Computed values

| Formula | Symmetry | Case | Method | Remark | CBM effective mass [mₑ] |
|---|---|---|---|---|---|
| rhombohedral ClCu₃S₃Te | R3m | +1.5% shear, axes [1-100] and [11-20] | DFT-PBEsol | - | 0.57 |
| rhombohedral GeMgO₆Ti₂ | R3 | -1.5% (11-20) biaxial strain | DFT-PBEsol | doubtful | 2.03 |
| orthorhombic Ge₂HfO₆Zr | Pmm2 | - | DFT-PBEsol | - | 0.55 |
| monoclinic Mo₃S₆Se₂W | Pm | under uniaxial strain of +0.5% in the [010] direction | PBE+D3(BJ) | doubtful | 0.68 |
| cubic AlF₃ | - | - | DFT (LDA) | - | 0.55 |
| rhombohedral Mg₂O₆SiSn | R3 | - | LAK | - | 0.39 |
| orthorhombic KO₆SV | P2₁2₁2₁ | +1.8% shear, axes [100] and [010] | DFT (LDA) | - | 1.84 |
| ilmenite CdO₃Sn | - | +2.4% uniaxial deformation along [0001], cell otherwise fixed | DFT-PBEsol | - | 0.16 |
| GeTeO4 | Cmmm | - | rSCAN | - | 0.82 |
| MgSn5O6 | P4mm | +0.75% biaxial strain in the (001) plane | PBE+D3(BJ) | - | 0.34 |
| monoclinic Ge₂O₃Zn | C2/m | - | DFT (r2SCAN) | doubtful | 0.66 |
| orthorhombic Hf₃O₈Sn | Amm2 | - | DFT (r2SCAN) | - | 0.54 |
| PbFCl-type ClFSr | - | - | DFT (LDA) | - | 0.54 |
| monoclinic CaMgTe₄ | P2₁/c | - | DFT-PBEsol | doubtful | 0.86 |
| trigonal C₂SiTi | P3m1 | - | DFT-PBE | - | 0.94 |
| ScPb2TaO6 | Pmm2 | - | DFT-PBEsol | - | 0.33 |